DFT results

* Mo2WSeS5, sheet: PET-OMat-S (machine-learned potential) (remark: doubtful: the cell and its end members may not have kept one structure) mixing energy relative to isostructural Mo3SeS5 and W3SeS5 sheets 0.202 meV/atom